ωB97M-V//ωB97X-D3(BJ) gives the gas-phase dissociative electron attachment e⁻ + AlMe2(NH2) → AlMe(NH2)⁻ + CH3 (remark: not checked against measurements) a thermodynamic threshold (T = 0 K) of 2.70 eV.
ωB97M-V//ωB97X-D3(BJ) predicts that the gas-phase dissociative electron attachment e⁻ + InBr3(NHMe2) → InBr2(NHMe2)⁻ + Br (remark: not checked against measurements) has a thermodynamic threshold (T = 0 K) of 0.75 eV.
r²SCAN-D4//ωB97X-D3(BJ) predicts that the gas-phase dissociative electron attachment e⁻ + AlHEt2 → AlEt2⁻ + H (remark: not checked against measurements) has a thermodynamic threshold (T = 0 K) of 2.59 eV.
ωB97M-V//ωB97X-D3(BJ) predicts that dissociative electron capture by gaseous Al(SiH3)Cl2 to give Al(SiH3)Cl + Cl⁻ (remark: not checked against measurements) has a thermodynamic threshold (T = 0 K) of 1.45 eV.
r²SCAN-D4//ωB97X-D3(BJ) predicts that dissociative ionization of gaseous WF3(OH) to WF3⁺ + OH + 2e⁻ by electron impact (remark: not checked against measurements; a ground state's spin is unsure) has a thermodynamic threshold (T = 0 K) of 12.88 eV.
PBE0-D3(BJ)//ωB97X-D3(BJ) gives the gas-phase dissociative ionization e⁻ + GaMeBr → GaMe⁺ + Br + 2 e⁻ (remark: not checked against measurements) a thermodynamic threshold (T = 0 K) of 10.21 eV.
B2GP-PLYP-D3(BJ)//ωB97X-D3(BJ) predicts that the gas-phase dissociative ionization e⁻ + SnMeCl → SnMe + Cl⁺ + 2 e⁻ (remark: not checked against measurements) has a thermodynamic threshold (T = 0 K) of 16.86 eV.
CCSD(T)//ωB97X-D3(BJ) predicts that the gas-phase dissociative ionization e⁻ + InH3(NMe3) → InH2(NMe3)⁺ + H + 2 e⁻ (remark: not checked against measurements) has a thermodynamic threshold (T = 0 K) of 8.61 eV.
CCSD(T)//ωB97X-D3(BJ) gives the reaction ZrF(OH)3(g) + e⁻ → Zr(OH)3⁺(g) + F(g) + 2e⁻ (remark: not checked against measurements) a thermodynamic threshold (T = 0 K) of 13.10 eV.
PBE0-D3(BJ)//ωB97X-D3(BJ) gives the process BCl2(NH2)(g) + e⁻ → BCl(NH2)(g) + Cl⁺(g) + 2e⁻ (remark: not checked against measurements) a thermodynamic threshold (T = 0 K) of 18.07 eV.
B2GP-PLYP-D3(BJ)//ωB97X-D3(BJ) predicts that the gas-phase dissociative ionization e⁻ + CHFClBr → CHFCl + Br⁺ + 2 e⁻ (remark: this method's mean absolute error is over its lab check's limit) has a thermodynamic threshold (T = 0 K) of 14.32 eV.
ωB97M-V//ωB97X-D3(BJ) predicts that the gas-phase ion-pair formation e⁻ + ZnMe(NEtMe) → Zn(NEtMe)⁺ + CH3⁻ + e⁻ (remark: not checked against measurements) has a thermodynamic threshold (T = 0 K) of 10.42 eV.
PBE0-D3(BJ)//ωB97X-D3(BJ) gives the gas-phase dissociative electron attachment e⁻ + Co(CO)(NO)(NCMe) → Co(CO)(NO)⁻ + MeCN (NCMe: acetonitrile) (remark: not checked against measurements) a thermodynamic threshold (T = 0 K) of -0.39 eV.
ωB97M-V//ωB97X-D3(BJ) predicts that the gas-phase dissociative electron attachment e⁻ + SiH3(NsBu2) → SiH2(NsBu2) + H⁻ (remark: not checked against measurements) has a thermodynamic threshold (T = 0 K) of 3.03 eV.
r²SCAN-D4//ωB97X-D3(BJ) predicts that the gas-phase dissociative electron attachment e⁻ + Nb(OEt)5 → Nb(OEt)4 + OEt⁻ (remark: not checked against measurements) has a thermodynamic threshold (T = 0 K) of 2.34 eV.
B2GP-PLYP-D3(BJ)//ωB97X-D3(BJ) predicts that the reaction HCOF(g) + e⁻ → HCO⁺(g) + F(g) + 2e⁻ (remark: not checked against measurements) has a thermodynamic threshold (T = 0 K) of 13.24 eV.